DFT results

According to HSE06, S on O's site in monoclinic HfO2 (P21/c) (on the O site with 3 Hf neighbours at a mean 2.08 Å, net spin 0 μB at charge +6 and 1 μB at charge +5, in a metastable form at charge +5) (remark: it has rearranged away from the named sites; the same atoms are lower as another defect; one charge is never the lowest (negative U); an unsure charge correction; the carrier changes its orbital on the way; such barriers missed their lab check, and real ones can be far lower) has an E_b (Marcus), electron capture, q = +6 of 0.06 eV.